DFT results

PtCu2Al (I-4m2), (100) surface plane, 3.7 Å thick film by HISS (remark: doubtful: it includes the strain energy of another functional's geometry) -> surface energy per unit area 1.61 J/m²
CeTeCl (P4/nmm), (100) surface plane, 6.6 Å thick film by PBEsol+D3(BJ) -> net spin moment 0.33 μB/atom
Cs2SnCl2I2 (I4/mmm), (100) surface, 8.3 Å film by r2SCAN -> ionization potential 4.95 eV
La2Pd3Zn6 (P31m), neutral Zn interstitial, 33-atom cell by r2SCAN -> density of states within about 0.4 eV of the Fermi energy 0.447 states/eV per atom
Y2Ga2Se (R-3m), (11-20) surface plane, 8.2 Å thick film by r2SCAN -> mean NN distance 2.705 Å, geometric slab thickness excluding atomic radii 6.588 Å, shortest interatomic distance 2.418 Å
La2C2N4O (C2/c), P substituting for O, 1 in 6 by PBEsol -> total spin magnetic moment of the cell 1 Bohr magnetons, maximum local spin moment 0.469 Bohr magnetons
L12 Pt3Ag, substitutional Si on the Ag site (Si_Ag), 1 of 8 replaced by OFR2 -> density of states within about 0.4 eV of the Fermi energy 0.834 states/eV per atom
MoWO6 (P4mm) by LDA -> E_form -2.40 eV per atom
Ir2Cu3Al3 (P3m1), neutral Ir vacancy (V_Ir) (next to 4 Al and 7 Cu), 32 atoms/cell by r2SCAN -> mean outward NN displacement Δr around the defect -0.090 Å, displacement d_max of the most displaced host atom 0.255 Å
Ti4NbCN4 (I4/mmm) by PET-OMAD-S (machine-learned potential) -> V/N 9.7 Å3/atom
Ba2Pt4Ga3Sb (C222), Sr substituting for Ba, 1 in 6 by r2SCAN -> density of states within about 0.4 eV of the Fermi energy 0.387 states/eV per atom
Ti2Mo3S10 (Cm), two-dimensional structure, 2-layer stack by r2SCAN -> vacuum work function 6.21 eV
MnNi4Ge (C2/m) by HSE06 -> density of states within about 0.2 eV of the Fermi energy 0.266 states/eV per atom, degree of spin polarisation around E_F 0.96 %, maximum local spin moment 3.912 Bohr magnetons
CmAs (Fm-3m), (001) surface plane, 5.8 Å thick film by r2SCAN -> surface energy per unit area 0.73 J/m²
Ga4P3As (Cmc2_1), neutral As vacancy (V_As), 32 atoms/cell by WC (remark: doubtful: the moment doesn't fit the electron count, so bands are partly filled on this k-mesh) -> total spin magnetic moment of the cell 0.556 Bohr magnetons, maximum local spin moment 0.053 Bohr magnetons
laitakarite (Bi4Se3), substitutional Lu on the Bi site (Lu_Bi) (3-fold site), 1 of 16 replaced by r2SCAN+D3(BJ) -> cell parameter a 4.280 Å, c-axis lattice parameter 39.87 Å, mean distance between the dopant and its 3 nearest neighbours 2.869 Å, relative change in volume per atom -1.556 %